We ran DFT-r2SCAN on an ordered Hf0.5Zr0.5TiSb(001) slab (space group I4mm) and found that its surface energy is 1.37 J/m2. We ran r²SCAN+rVV10 on Ga5As3Te3 (space group Pmm2) and found that its free path beyond which half of the heat is carried at 300 K by the Boltzmann equation in r2SCAN is 42.6 nm and its share of the heat-carrying phonons' scattering that is by four-phonon collisions at 300 K by the Boltzmann equation in r2SCAN is 12.9 %.